Simulation summary

[HSE] C14H6K2O18Tb2 (P-1) (remark: 4f levels left out): calculated band gap = 4.53 eV
[HSE] TmK3F6 (P2_1/c) (remark: 4f levels left out): calculated band gap = 8.76 eV
[HSE] Cr2P3TeO12 (Cc): calculated band gap = 2.04 eV
[HSE] SnCr2MnO6 (R3): calculated band gap = 3.34 eV
[HSE] MgCdS2 (I-42d): calculated band gap = 3.23 eV
[GW (G₀W₀@r²SCAN)] TbAg(C2O4)(SO4)·H2O (C2/m) (remark: 4f levels left out): calculated band gap = 5.88 eV
[r²SCAN+rVV10] SnGe3Br8 (R-3m): calculated band gap = 2.12 eV
[r²SCAN+U+rVV10] PtCuCl4 (C2/c): calculated band gap = 0.31 eV
[HSE] FeK2Cl4 (P2_1): calculated band gap = 3.70 eV
[r²SCAN] FeN (F-43m): calculated band gap = 0.13 eV
[HSE] C5H10N2O6 (P2_1): calculated band gap = 6.58 eV
[HSE] BaLa4Te5 (C2/m): calculated band gap = 0.00 eV
[HSE] MoWTe3Se (P-6m2): calculated band gap = 0.38 eV
[HSE] MnNiMg30O32 (P4/mmm): calculated band gap = 4.21 eV
[HSE] CrTiF6 (P-1): calculated band gap = 2.67 eV
[r²SCAN] CeSc2WO8 (Cmmm): calculated band gap = 2.07 eV
[HSE] AgNaSbBr6 (P312): calculated band gap = 0.00 eV
[HSE] BiMn6O8(PO4) (F-43m): calculated band gap = 0.00 eV
[HSE] Be2Cs3Br8 (R-3m): calculated band gap = 0.00 eV
[HSE] CuPd6Rh (P4/mmm): calculated band gap = 0.00 eV
[r²SCAN] InBa5Si2 (I4/mcm): calculated band gap = 0.00 eV
[HSE] PaSr2O4 (Pbam): calculated band gap = 1.16 eV
[HSE] YI2F (Immm): calculated band gap = 3.33 eV
[HSE] Ag2Sr2TeSF2 (P4mm): calculated band gap = 1.90 eV
[HSE] Sn2Rb2Ge2O7 (P-3m1): calculated band gap = 3.49 eV
[HSE] W3CsCl9 (P-3): calculated band gap = 1.40 eV
[r²SCAN] Mg2CuSi2 (C2/m): calculated band gap = 0.00 eV
[HSE] C22H18CuLu2N2O18 (P-1): calculated band gap = 4.12 eV
[HSE] CoMnP2O8 (P1): calculated band gap = 2.09 eV
[HSE] Zr2MoO6 (P-1): calculated band gap = 1.77 eV
[r²SCAN] In2AuMg (Cmcm): calculated band gap = 0.00 eV
[HSE] TiGaSr2S5 (Cmc2_1): calculated band gap = 2.25 eV